First-principles data

DFT-PBEsol gives Zr4TaC5 (I4/mmm) (-1.6% [100] uniaxial strain) an electronic DOS in a window of about ±0.2 eV centered on the Fermi energy of 0.205 states/eV per atom, a strain energy Es of 4.382 meV/atom and a longitudinal stress in uniaxial tension (+) or compression (−) of -7.016 GPa. DFT-r2SCAN predicts that LaRu3Si2 (P6/mmm) has an electronic DOS in a window of about ±0.2 eV centered on the Fermi energy of 0.836 states/eV per atom. DFT (LDA) gives Zr2W2C3 (R3m) (+1% equibiaxial strain in (0001), other strain components zero) an electronic DOS in a window of about ±0.2 eV centered on the Fermi energy of 0.465 states/eV per atom. DFT-r2SCAN predicts that ordered BeIr2Ga0.5Al0.5 (R-3m) (under biaxial strain of -1.6% in the (0001) plane) has an electronic DOS in a window of about ±0.2 eV centered on the Fermi energy of 0.217 states/eV per atom, a strain energy Es of 8.959 meV/atom and an average in-plane stress (tensile positive) of -7.153 GPa. DFT-PBEsol predicts that ordered Sn0.5Si1.5GeC (Pmm2) (+0.75% [010] uniaxial strain) has an electronic DOS in a window of about ±0.2 eV centered on the Fermi energy of 0.222 states/eV per atom, a strain energy Es of 0.355 meV/atom and a longitudinal stress in uniaxial tension (+) or compression (−) of 1.045 GPa. DFT-r2SCAN gives ZrMoN2 (P-6m2) (+0.5% biaxial strain in the (0001) plane) an electronic DOS in a window of about ±0.2 eV centered on the Fermi energy of 0.379 states/eV per atom, a mean Fermi speed of 4.584 10⁵ m/s, a strain energy Es of 1.079 meV/atom and an average in-plane stress (tensile positive) of 2.760 GPa. DFT-PBE gives LaPd2Ge2 (I4/mmm) (+3% uniaxial strain along [100], other dimensions held) an electronic DOS in a window of about ±0.2 eV centered on the Fermi energy of 0.557 states/eV per atom, a strain energy Es of 8.004 meV/atom and a longitudinal stress in uniaxial tension (+) or compression (−) of 4.239 GPa. DFT-PBEsol predicts that a sheet of TaTeSe has an electronic DOS in a window of about ±0.2 eV centered on the Fermi energy of 0.903 states/eV per atom. optB88-vdW predicts that PbSiGe2 (P-4m2) has an electronic DOS in a window of about ±0.2 eV centered on the Fermi energy of 0.111 states/eV per atom, a shear modulus (VRH average) of 26.76 GPa, a Young's modulus E in the Hill approximation of 67.51 GPa, an elastic stiffness coefficient c11 of 86.23 GPa, an elastic stiffness coefficient c12 of 22.47 GPa and an elastic stiffness coefficient c13 of 33.69 GPa. DFT-PBEsol gives β-Nb2N (P-31m) (-1.2% biaxial strain in the (0001) plane) an electronic DOS in a window of about ±0.2 eV centered on the Fermi energy of 0.378 states/eV per atom, a strain energy Es of 5.798 meV/atom and an average in-plane stress (tensile positive) of -6.128 GPa. PBE+D2 gives Fe3GaC (Pm-3m) an electronic DOS in a window of about ±0.2 eV centered on the Fermi energy of 0.832 states/eV per atom, an electron spin polarization in an energy window around EF of -58.16 % and a largest atomic spin magnetic moment of 1.061 Bohr magnetons. optB88-vdW gives NbWTe4 (P-6m2) an electronic DOS in a window of about ±0.2 eV centered on the Fermi energy of 0.579 states/eV per atom. DFT (LDA) gives a sheet of NbSnS4 an electronic DOS in a window of about ±0.2 eV centered on the Fermi energy of 0.442 states/eV per atom. DFT-PBEsol predicts that L12 TaAl3 (cell parameters taken from TaIr3) has an electronic DOS in a window of about ±0.2 eV centered on the Fermi energy of 0.518 states/eV per atom and a mean Fermi speed of 5.832 10⁵ m/s. DFT-PBEsol gives hcp Cr an electronic DOS in a window of about ±0.2 eV centered on the Fermi energy of 1.532 states/eV per atom and a mean Fermi speed of 3.247 10⁵ m/s. DFT-r2SCAN gives ordered CdSe0.25S0.25Te0.5 (P4/mmm) (remark: doubtful) an electronic DOS in a window of about ±0.2 eV centered on the Fermi energy of 0.170 states/eV per atom. DFT-r2SCAN gives ZrTiNbN3 (Imm2) an electronic DOS in a window of about ±0.2 eV centered on the Fermi energy of 0.388 states/eV per atom. rev-vdW-DF2 predicts that GaAlNAs (P3m1) (+4.5% uniaxial strain along [1-100]) has an electronic DOS in a window of about ±0.2 eV centered on the Fermi energy of 0.120 states/eV per atom and a longitudinal stress in uniaxial tension (+) or compression (−) of 2.713 GPa. DFT-r2SCAN gives C15 ZrCr2 (Fd-3m) an electronic DOS in a window of about ±0.2 eV centered on the Fermi energy of 0.560 states/eV per atom. rSCAN predicts that VAl3 (I4/mmm) (on the lattice of NbAl3) has an electronic DOS in a window of about ±0.2 eV centered on the Fermi energy of 0.176 states/eV per atom and a mean Fermi speed of 2.165 10⁵ m/s. DFT-PBE predicts that Be4ReGa (F-43m) (+3% [111] uniaxial strain) has an electronic DOS in a window of about ±0.2 eV centered on the Fermi energy of 0.503 states/eV per atom. DFT-PBEsol gives PbCdS2 (P4/mmm) (at 6 gigapascals) an electronic DOS in a window of about ±0.2 eV centered on the Fermi energy of 0.147 states/eV per atom. optB86b-vdW predicts that AgSi2 (I4/mcm) (cell parameters taken from CuSi2) has an electronic DOS in a window of about ±0.2 eV centered on the Fermi energy of 0.427 states/eV per atom. DFT-PBE predicts that MnCoNi6 (P4/mmm) (+3% uniaxial strain along [001]) has an electronic DOS in a window of about ±0.2 eV centered on the Fermi energy of 1.151 states/eV per atom, an electron spin polarization in an energy window around EF of -65.81 %, a largest atomic spin magnetic moment of 3.389 Bohr magnetons, a strain energy Es of 5.044 meV/atom and a longitudinal stress in uniaxial tension (+) or compression (−) of 4.767 GPa. DFT (LDA) predicts that ZrTiCrN3 (P3m1) (cell parameters taken from ZrTiMoN3) has an electronic DOS in a window of about ±0.2 eV centered on the Fermi energy of 0.468 states/eV per atom, an electron spin polarization in an energy window around EF of 14.39 % and a largest atomic spin magnetic moment of 2.134 Bohr magnetons. DFT-PBEsol gives beta-Ta2N an electronic DOS in a window of about ±0.2 eV centered on the Fermi energy of 0.347 states/eV per atom. DFT-PBEsol predicts that CdTiH3F3 (Pmmm) (+2.4% uniaxial deformation along [010], cell otherwise fixed) has an electronic DOS in a window of about ±0.2 eV centered on the Fermi energy of 0.137 states/eV per atom, an electron spin polarization in an energy window around EF of 66.08 %, a largest atomic spin magnetic moment of 0.320 Bohr magnetons, a strain energy Es of 4.534 meV/atom and a longitudinal stress in uniaxial tension (+) or compression (−) of 4.501 GPa. DFT-r2SCAN gives Cd (R-3m) an electronic DOS in a window of about ±0.2 eV centered on the Fermi energy of 0.330 states/eV per atom and a structural energy difference ΔE relative to the hcp phase of 24.19 meV/atom. DFT-PBE gives Ba2Hf2P3I3 (P-6m2) an electronic DOS in a window of about ±0.2 eV centered on the Fermi energy of 0.235 states/eV per atom. DFT-PBEsol predicts that ZrPtSi2 (Pmn21) has an electronic DOS in a window of about ±0.2 eV centered on the Fermi energy of 0.277 states/eV per atom. DFT-PBEsol gives PdNi3Si4 (Pm) (-3% biaxial strain in the (001) plane) an electronic DOS in a window of about ±0.2 eV centered on the Fermi energy of 0.310 states/eV per atom, a strain energy Es of 23.07 meV/atom and an average in-plane stress (tensile positive) of -9.832 GPa. vdW-DF-cx predicts that TiAl (P4/nmm) (-1% [100] uniaxial strain) has an electronic DOS in a window of about ±0.2 eV centered on the Fermi energy of 0.919 states/eV per atom, a mean Fermi speed of 2.705 10⁵ m/s, a strain energy Es of 0.750 meV/atom and a longitudinal stress in uniaxial tension (+) or compression (−) of -1.581 GPa.